## clean Si(100)-p(2×2) with buckled dimers, SnCl4 adsorbed, 1.18 nm² surface unit cell, gas-phase pressure of 10 Pa
transition-state theory on r²SCAN+rVV10 results
remark: a lower, reacted state exists
lg θeq for molecular adsorption at 250 °C, with no reactions considered: -7.9

## a-Ta₂O₅ slab with 4.7 surface OH per nm², tricarbonyl(trimethylenemethane)ruthenium adsorbed on a full inhibitor layer of acetylacetone (enol) (bound by Hacac + OH* → C5H7O2* + H2O; 3.1 per nm²), 1.27 nm² surface unit cell, gas-phase pressure of 10 Pa
transition-state theory on optB88-vdW//r²SCAN+rVV10 results
remark: not checked against measurements; one patch of a glass that a learned potential made; the slab has a lower form; with estimated vibrations
lg θeq for molecular adsorption at 250 °C, with no reactions considered: -5.9